Calculated properties

Calculations on Ta_{Si} in 4H-SiC (4H polytype, silicon k site, 0 charge state, spin-1/2, approximate point group C1) with r2SCAN on HSE06 geometries (remark: not fully relaxed) yield a spin population summed over all C atoms of 0.20 electrons, a spin population summed over all Si atoms of 0.22 electrons and a spin population summed over all Ta atoms of 0.58 electrons.
Calculations on C on O's site next to Ta on Hf's site in HfO2 (Pca21) (charge 0, spin 1/2, on the O site with 3 Hf at a mean 2.10 Å, about C1 symmetry) with r2SCAN on HSE06 geometries (remark: this charge is never the stable one; the electron may be partly the host's own) yield a spin population summed over all C atoms of 0.67 electrons, a spin population summed over all Hf atoms of 0.02 electrons, a spin population summed over all O atoms of 0.24 electrons and a spin population summed over all Ta atoms of 0.07 electrons.
Calculations on Se on C's site in C (Fd-3m) (charge -1, spin 1/2, about Cs symmetry) with PBEsol on HSE06 geometries (remark: this charge is never the stable one; probably depends on the cell's size) yield a spin population summed over all C atoms of 0.83 electrons and a spin population summed over all Se atoms of 0.17 electrons.